DFT results

Q: What does r2SCAN+rVV10 with independent particles and r2SCAN+rVV10's gap, where absorption reaches 1 per μm give for Au3Rb4Cl (space group Im-3m, #229)?
A: The photon energy at α = 1 × 10⁴ cm⁻¹ is 1.42 eV.

Q: What does r2SCAN+rVV10 with independent particles and G0W0's gap, where absorption reaches 1 per μm give for NbTeI (space group R3m, #160) (remark: by direct transitions alone, 0.57 eV above the indirect gap)?
A: The photon energy at α = 1 × 10⁴ cm⁻¹ is 1.58 eV.

Q: What does r2SCAN with independent particles and HSE06's gap, where absorption reaches 1 per μm give for Na3TaO4 (sodium orthotantalate) (space group C2/m, #12) (gap: HSE06, wavelength: 589, thickness: 500) (remark: by direct transitions alone, 0.08 eV above the indirect gap)?
A: The photon energy at α = 1 × 10⁴ cm⁻¹ is 5.62 eV.

Task: estimate the r2SCAN+rVV10 with independent particles and HSE06's gap, where absorption reaches 1 per μm result for Si2P4O3F2 (space group C2, #5).
Answer: photon energy at α = 1 × 10⁴ cm⁻¹ 1.67 eV

Task: estimate the an independent-particle absorption spectrum (r2SCAN, shifted to HSE06's gap) result for BaSbO3Se (space group R-3, #148) (remark: by direct transitions alone, 0.30 eV above the indirect gap).
Answer: photon energy at α = 1 × 10⁴ cm⁻¹ 2.37 eV

Task: estimate the an independent-particle absorption spectrum (r2SCAN, shifted to HSE06's gap) result for Nb2Pd3S8 (space group Pbam) (remark: by direct transitions alone, 0.12 eV above the indirect gap).
Answer: photon energy at α = 1 × 10⁴ cm⁻¹ 1.37 eV

Task: estimate the r2SCAN+rVV10 with independent particles and HSE06's gap, where absorption reaches 1 per μm result for CuLiO2 (space group P21/c, #14) (gap: HSE06, wavelength: 589, thickness: 500) (remark: by direct transitions alone, 0.14 eV above the indirect gap).
Answer: photon energy at α = 1 × 10⁴ cm⁻¹ 2.53 eV

Q: What does r2SCAN+rVV10 with independent particles and HSE06's gap, where absorption reaches 1 per μm give for RhPtSBr5 (space group P-1, #2) (gap: HSE06, wavelength: 589, thickness: 500) (remark: by direct transitions alone, 0.17 eV above the indirect gap)?
A: The photon energy at α = 1 × 10⁴ cm⁻¹ is 1.97 eV.

Task: estimate the r2SCAN+rVV10 with independent particles and HSE06's gap, where absorption reaches 1 per μm result for WSi2P4 (space group R3m, #160).
Answer: photon energy at α = 1 × 10⁴ cm⁻¹ 0.78 eV

Q: What does r2SCAN with independent particles and G0W0's gap, where absorption reaches 1 per μm give for Ba3YSb2O9 (space group Immm) (gap: G0W0, wavelength: 285, thickness: 500) (remark: by direct transitions alone, 0.24 eV above the indirect gap)?
A: The photon energy at α = 1 × 10⁴ cm⁻¹ is 3.67 eV.

Q: What does r2SCAN with independent particles and HSE06's gap, where absorption reaches 1 per μm give for CuPt-ordered In0.5Ga0.5P?
A: The photon energy at α = 1 × 10⁴ cm⁻¹ is 1.65 eV.

Task: estimate the r2SCAN+rVV10 with independent particles and r2SCAN+rVV10's gap, where absorption reaches 1 per μm result for CdLi4P2 (space group Pmm2, #25) (remark: by direct transitions alone, 0.31 eV above the indirect gap).
Answer: photon energy at α = 1 × 10⁴ cm⁻¹ 1.91 eV

Task: estimate the r2SCAN+rVV10 with independent particles and HSE06's gap, where absorption reaches 1 per μm result for Bi4O7 (space group P-1) (gap: HSE06, wavelength: 589, thickness: 500) (remark: by direct transitions alone, 0.25 eV above the indirect gap).
Answer: photon energy at α = 1 × 10⁴ cm⁻¹ 2.42 eV

Q: What does r2SCAN+rVV10 with independent particles and HSE06's gap, where absorption reaches 1 per μm give for LiGe2N3 (space group Cmc21, #36)?
A: The photon energy at α = 1 × 10⁴ cm⁻¹ is 4.45 eV.

Task: estimate the an independent-particle absorption spectrum (r2SCAN, shifted to HSE06's gap) result for Sb2O2BrCl (space group Pm, #6) (remark: by direct transitions alone, 0.14 eV above the indirect gap).
Answer: photon energy at α = 1 × 10⁴ cm⁻¹ 3.12 eV

Q: What does r2SCAN+rVV10 with independent particles and HSE06's gap, where absorption reaches 1 per μm give for Cs2PdBr4Cl2 (space group I4/mmm) (remark: by direct transitions alone, 0.79 eV above the indirect gap)?
A: The photon energy at α = 1 × 10⁴ cm⁻¹ is 2.15 eV.

Q: What does an independent-particle absorption spectrum (r2SCAN+rVV10, shifted to HSE06's gap) give for SnRbF3 (space group Pmmn, #59) (remark: by direct transitions alone, 0.18 eV above the indirect gap)?
A: The photon energy at α = 1 × 10⁴ cm⁻¹ is 4.72 eV.

Q: What does r2SCAN with independent particles and G0W0's gap, where absorption reaches 1 per μm give for Hg8Sb3O4F15 (space group P-1, #2) (gap: G0W0, wavelength: 589, thickness: 500) (remark: by direct transitions alone, 0.11 eV above the indirect gap)?
A: The photon energy at α = 1 × 10⁴ cm⁻¹ is 4.20 eV.

Task: estimate the r2SCAN+rVV10 with independent particles and HSE06's gap, where absorption reaches 1 per μm result for Na2PdC2 (space group P-3m1) (remark: by direct transitions alone, 0.47 eV above the indirect gap).
Answer: photon energy at α = 1 × 10⁴ cm⁻¹ 1.93 eV

Task: estimate the r2SCAN+rVV10 with independent particles and r2SCAN+rVV10's gap, where absorption reaches 1 per μm result for Au3Rb4H (space group Im-3m, #229).
Answer: photon energy at α = 1 × 10⁴ cm⁻¹ 1.73 eV

Q: What does r2SCAN+rVV10 with independent particles and HSE06's gap, where absorption reaches 1 per μm give for Na4P2Se6 (space group Cmce) (remark: by direct transitions alone, 0.20 eV above the indirect gap)?
A: The photon energy at α = 1 × 10⁴ cm⁻¹ is 3.12 eV.

Task: estimate the r2SCAN with independent particles and HSE06's gap, where absorption reaches 1 per μm result for TcLi2N3 (space group Cmc21, #36) (remark: by direct transitions alone, 0.26 eV above the indirect gap).
Answer: photon energy at α = 1 × 10⁴ cm⁻¹ 2.71 eV

Q: What does r2SCAN with independent particles and r2SCAN's gap, where absorption reaches 1 per μm give for GaBaSiH (space group P3m1, #156) (remark: by direct transitions alone, 0.51 eV above the indirect gap)?
A: The photon energy at α = 1 × 10⁴ cm⁻¹ is 1.28 eV.

Q: What does an independent-particle absorption spectrum (r2SCAN, shifted to HSE06's gap) give for Na2Ba2UO2S4 (space group P-1) (remark: by direct transitions alone, 0.24 eV above the indirect gap)?
A: The photon energy at α = 1 × 10⁴ cm⁻¹ is 2.80 eV.